First-principles data

HSEsol run on VIr2Zn(110) (P4/mmm, tetragonal), 9.9 Å film (remark: doubtful: it includes the strain energy of another functional's geometry) finished: γ_surf = 2.80 J/m²
OFR2 run on RbNa2Bi (Pmmn) (remark: doubtful: it includes the strain energy of another functional's geometry) finished: formation enthalpy = -0.43 eV atom⁻¹
HISS run on LaRhGe2 (Cmcm) finished: density of states within about 0.4 eV of the Fermi energy = 0.375 states/eV per atom
DFT (PBEsol) run on Ag2HgBr4 (I-42m, tetragonal) finished: average electron effective mass = 0.23 m0